## D022 VNi3
linear response in r2SCAN results
electron-phonon coupling constant λ (r2SCAN): 0.19

## delta-NbH2
linear response in r2SCAN results
electron-phonon coupling constant λ (r2SCAN): 0.45